Compound, Symmetry, System, Theory, Remark, "Equilibrium activation energy of diffusion by Ta vacancies, from its most stable site (Ta-rich) [eV]", "Equilibrium activation energy of diffusion by Ta vacancies, from its most stable site (N-rich) [eV]"
tetragonal Ta4N3, I4/mmm, "Ni impurity, ordered alloy, rich limits from the elemental phases or the onset of spontaneous vacancy formation, competing phases neglected", RPBE on r²SCAN geometries, the same calculation in r2SCAN missed its lab check, 3.77, 3.68